{"compound": "BaSc₂Si₃O₁₀", "space_group": "P2₁/m", "system": "hydrogen in an interstitial position, in the growth environment that most promotes this defect", "method": "r2SCAN with HSE06 band edges", "formation energy with Fermi level in mid gap [eV]": 1.44}
{"compound": "ZrNbC₂", "space_group": "R3̄m", "system": "(101̄1) surface, Zr-terminated, with C beneath and, on the other side, C-terminated, with Nb beneath", "method": "r²SCAN", "mean surface energy [J/m²]": 3.16, "mean tensile surface stress averaged over directions [N/m]": 0.5}
{"compound": "Ba₅P₄", "space_group": "Cmce", "system": "neutral phosphorus-site vacancy, 8f site at (0, 0.1, 0.6), P-rich conditions", "method": "r2SCAN+rVV10", "unrelaxed formation energy [eV]": 2.63, "change of net moment [μB]": 1}
{"compound": "MgCN2", "space_group": "P63/mmc", "system": "S on N's site, in the growth that favours it most", "method": "r2SCAN with HSE06 band edges", "formation energy with Fermi level at valence band top (charge +1) [eV]": 2.05, "formation energy with Fermi level at valence band top (charge 0) [eV]": 4.74, "formation energy with Fermi level at valence band top (charge -1) [eV]": 7.73, "formation energy with Fermi level at valence band top (charge -2) [eV]": 11.98, "formation energy with Fermi level at valence band top (charge -3) [eV]": 16.90}
{"compound": "VCo3", "space_group": "Pm-3m", "system": "(110) surface, ending in VCo over 2 Co", "method": "r²SCAN", "work function [eV]": 4.0}
{"compound": "YbHgSn", "space_group": "P6₃mc", "system": "neutral tin-site vacancy, Sn-rich", "method": "r²SCAN", "defect formation energy [eV]": 1.0}
{"compound": "Ca₂CuO₃", "space_group": "Immm", "system": "(110) surface, Ca₂CuO₂-terminated, with O beneath, from the bulk band edges", "method": "HSE", "electron affinity [eV]": 1.4}
{"compound": "FeSbSe", "space_group": "P21/c", "system": "P on Se's site", "method": "r2SCAN with HSE06 band edges", "transition level above valence band (0/-1) [eV]": 0.74, "transition level below conduction band (0/-1) [eV]": 0.42}
{"compound": "Mn0.75Ti0.25B", "space_group": "Pnma", "system": "random alloy", "method": "r²SCAN", "mixing energy [meV/atom]": 43.2, "interaction parameter [eV per shared site]": 0.461, "net spin moment [μB/atom]": 0.70, "density [g/cm³]": 6.01, "volume above Vegard's law [%]": -0.3}
{"compound": "Cs₂PdI₂Br₄", "space_group": "I4/mmm", "system": "(101) surface, terminated by half a plane of I, with I beneath, from the bulk band edges", "method": "r2SCAN+rVV10", "ionization energy [eV]": 6.0}
{"compound": "Ba5Se4S", "space_group": "Immm", "method": "r2SCAN+rVV10 with HSE06 band edges", "p type limit above valence band [eV]": -0.28, "n type limit below conduction band [eV]": -1.53}
{"compound": "CuGa0.625B0.375Se2", "space_group": "I-42d", "system": "random alloy", "method": "r²SCAN", "energy of formation [eV/atom]": -0.4}
{"compound": "ScCr6Ge6", "space_group": "Amm2", "system": "neutral Cr vacancy, site 4c at 0.25 0 0.48, Cr-rich", "method": "r²SCAN", "unrelaxed formation energy [eV]": 0.75, "change of net moment [μB]": 4.4}
{"compound": "Fe₅B₃", "space_group": "I4/mcm", "system": "(101) surface, B-terminated, with Fe, B and Fe beneath", "method": "r²SCAN", "work function [eV]": 4.7}
{"compound": "Bi₃SbTe₆", "space_group": "R3̄m", "system": "neutral antimony-site vacancy, Sb-rich", "method": "r2SCAN+rVV10", "unrelaxed formation energy [eV]": 1.96}
{"compound": "In₇GaO₁₂", "space_group": "C2/c", "system": "(110) surface, InO₂-terminated, with Ga₂O₂ beneath, from the bulk band edges", "method": "r²SCAN", "ionization energy [eV]": 6.7}
{"compound": "Na₁₄Mn₂O₉", "space_group": "P3̄", "system": "(101̄0) surface, Na₂O-terminated, with Na₂O and Na₂O beneath, from the bulk band edges", "method": "r2SCAN+U", "ionization energy [eV]": 2.5}
{"compound": "Ag₆Mo₁₀O₃₃", "space_group": "P1̄", "system": "molybdenum-site vacancy, chemical potentials from equilibrium with the compound's decomposition products, position 2i, (x, y, z) = (0.18, -0.0, 0.68)", "method": "r2SCAN with HSE06 band edges", "remark": "further charges may be stable", "formation energy with Fermi level in mid gap [eV]": 4.21}
{"compound": "SrZn₂Sn₂", "space_group": "P2₁/m", "system": "(112̄) surface, ZnSn-terminated, with Zn beneath", "method": "r²SCAN", "surface energy [J/m2]": 0.6}
{"compound": "double perovskite Ba₂InTaO₆", "system": "tantalum-on-indium antisite, in the growth environment that most promotes this defect", "method": "r2SCAN with HSE06 band edges", "remark": "further charges may be stable", "formation energy with Fermi level in mid gap [eV]": -1.02}
{"compound": "zeta-FeZn₁₃", "system": "(001) surface, terminated by half a plane of Zn, with 2 Zn beneath", "method": "r²SCAN", "work function [eV]": 4.4}
{"compound": "Y₂Cu₂O₅", "space_group": "Pna2₁", "system": "(100) surface, terminated by half a plane of O, with Cu, Y, half a plane of O and O beneath", "method": "r²SCAN", "moment within spheres of topmost atoms (Cu) [μB]": 0.54}
{"compound": "NaBa4Sb3O12", "space_group": "Im-3m", "system": "W on Sb's site", "method": "HSE", "remark": "further charges may be stable", "transition level above valence band (+1/0) [eV]": 3.21, "transition level below conduction band (+1/0) [eV]": 0.37}
{"compound": "zinc blende GaSb", "system": "interstitial fluorine (Fᵢ) diffusion, q = -1", "method": "RPA+ on r2SCAN's orbitals", "remark": "not checked against measurements", "migration barrier (in all three dimensions) [eV]": 0.72}
{"compound": "zinc blende ZnSe", "system": "chlorine-vacancy pair (Cl_Se–V_Zn)", "method": "HSE", "remark": "the host may rearrange around Cl_Se–v_Zn(+1); shallow levels aren't counted", "highest stable charge [e]": 1}
{"compound": "SmIrSb", "space_group": "Pnma", "system": "(100) surface, ending in Sm over Sb", "method": "r²SCAN", "work function [eV]": 2.4}
{"compound": "MnNi6Ge", "space_group": "P4/mmm", "system": "(100) surface, ending in half a plane of NiGe over 2 Ni", "method": "r²SCAN", "tensile surface stress averaged over directions [N/m]": 2.0}
{"compound": "CuAu-ordered Ga2AsP", "space_group": "P-4m2", "system": "O on P's site, in the growth that favours it most", "method": "r2SCAN with HSE06 band edges", "remark": "further charges may be stable", "formation energy with Fermi level at valence band top (charge +1) [eV]": 1.49, "formation energy with Fermi level at valence band top (charge 0) [eV]": 2.48, "formation energy with Fermi level at valence band top (charge -1) [eV]": 3.46, "formation energy with Fermi level at valence band top (charge -2) [eV]": 5.64, "formation energy with Fermi level at valence band top (charge -3) [eV]": 8.10}
{"compound": "Cs₃AsSe₄", "space_group": "Pnma", "system": "(010) surface, Cs-terminated, with Se beneath, from the bulk band edges", "method": "HSE", "ionization energy [eV]": 4.2}
{"compound": "Sc₂WO₆", "space_group": "P4₂/mnm", "system": "self-trapped hole (STH)", "method": "r²SCAN", "trapping energy [eV]": 0.43, "level above valence band [eV]": 1.57, "distortion energy [eV]": 1.14, "hopping barrier [eV]": 0.31}
{"compound": "Cd₃BeS₄", "space_group": "P4̄3m", "system": "nickel substituting for cadmium", "method": "r2SCAN with HSE06 band edges", "emission width at 300 K (electron capture at charge +1) [eV]": 0.39}
{"compound": "ThGeSe", "space_group": "I4/mmm", "system": "(103) surface, Ge-terminated, with Se beneath", "method": "r²SCAN", "work function [eV]": 4.4}